HSE06 gives Zr$_{2}$Ba$_{3}$Se$_{2}$S$_{5}$ [P4$_{2}$/mnm, tetragonal] a calculated minimum direct band gap of 1.40 eV and a calculated energy gap including spin-orbit interaction of 1.40 eV.